DFT results

HSE06 run on α-quartz silicon(IV) oxide, nearest-neighbor As_Si–C_O pair, lowest-energy configuration for each charge state (remark: not checked against measurements) finished: (0/-) acceptor level above the valence band = 5.20 eV, pressure coefficient of the energy separation from the VBM up to the (0/-1) level = 48 meV/GPa, shift per unit pressure of the (0/-1) trap depth measured from the conduction band edge, E_C − E_T = 57 meV/GPa
HSE06 on r²SCAN geometries run on Ru atom inserted into amorphous As2Se3, most stable site in each amorphous cell, cell-averaged (remark: not checked against measurements; a learned potential made the glass; the guest binds to a flaw of the glass in some cells) finished: (4+/2+) transition level above the valence band = 0.08 eV, (2+/0) transition level above the valence band = 0.57 eV, (0/-) acceptor level above the valence band = 1.16 eV
r²SCAN+rVV10 with HSE06 band edges run on ordered GeSe0.25S0.75 in P-1, Ta_i, ordered alloy (remark: a lower state may be missing; spin-orbit coupling matters here, and is left out; less sure for a partly filled d or f shell; a charge may not be stable; an unsure finite-size correction) finished: (5+/4+) transition level above the valence band = 0.06 eV, (5+/4+) transition level below the conduction band = 1.55 eV
r²SCAN+rVV10 on r²SCAN geometries run on Ga atom inserted into amorphous Al3O3N, most stable site in each amorphous cell, cell-averaged (remark: not checked against measurements; a learned potential made the glass; charge or spin leaves the guest in some cells) finished: (+/0) donor level above the valence band = 3.40 eV
HSE06 run on wurtzite BeO in P63mc, F on O's site, net spin 1 μB at charge -2 and 0 μB at charge -3, in a metastable form at charge -3 (remark: one charge is never the lowest (negative U)) finished: (2-/3-) triple acceptor level above the valence band = 8.88 eV, (2-/3-) triple acceptor level below the conduction band = 0.69 eV
HSE06 run on beta-gallium sesquioxide in C2/m, nearest-neighbor Be_Ga–Cl_O pair, lowest-energy configuration for each charge state (remark: not checked against measurements) finished: (+/0) donor level above the valence band = 0.58 eV, pressure coefficient of the energy separation from the VBM up to the (+1/0) level = -15 meV/GPa, shift per unit pressure of the (+1/0) trap depth measured from the conduction band edge, E_C − E_T = 61 meV/GPa
DD-r²SCAN run on ferroelectric orthorhombic hafnium(IV) oxide, W_Hf, total magnetization (μB): 1 for q = -5, 0 for q = -6 (remark: one charge is never the lowest (negative U); the same atoms are lower as another defect; an unsure charge correction; the host itself traps this carrier about as well) finished: (5-/6-) transition level above the valence band = 6.31 eV, (5-/6-) transition level below the conduction band = 0.56 eV
r²SCAN+rVV10 with HSE06 band edges run on ordered Mg0.75Cd0.25Te in P-43m, Si_i, ordered alloy (remark: a lower state may be missing; spin-orbit coupling matters here, and is left out; the host's gap may be too narrow) finished: (2+/+) double donor level above the valence band = 1.25 eV, (2+/+) double donor level below the conduction band = 1.51 eV, (+/0) donor level above the valence band = 1.49 eV, (+/0) donor level below the conduction band = 1.26 eV, (0/-) acceptor level above the valence band = 2.40 eV, (0/-) acceptor level below the conduction band = 0.35 eV
rev-vdW-DF2 run on Ti on S's site in free-standing monolayer 1T-HfS2 (remark: such values missed their lab check) finished: (2+/+) double donor level above the valence band = 0.42 eV, (2+/+) double donor level below the conduction band = 0.80 eV, CTL (+2/+1) w.r.t. vacuum = -6.10 eV
DD-r²SCAN run on diamond cubic elemental silicon in Fd-3m, nearest-neighbor Al_Si–Al_Si pair, total magnetization (μB): 1 for q = -1, 0 for q = -2 (remark: the pair isn't bound at some charges) finished: (-/2-) double acceptor level above the valence band = 1.05 eV, (-/2-) double acceptor level below the conduction band = 0.10 eV
r2SCAN run on bixbyite In2O3 in Ia-3, Se on O's site, net spin 1 μB at charge +1 and 0 μB at charge 0 (remark: one charge is never the lowest (negative U); this method missed its lab check) finished: (+/0) donor level above the valence band = 0.78 eV, (+/0) donor level below the conduction band = 0.89 eV
HSE06 run on rhombohedral indium(II) selenide, Bi_Se, Wyckoff 3a site, 3-fold coordinated by In, mean neighbour distance 2.65 Å (remark: may be too deep; spin-orbit coupling matters here, and is left out; not checked against measurements) finished: (0/-) acceptor level above the valence band = 0.22 eV, (0/-) acceptor level below the conduction band = 0.93 eV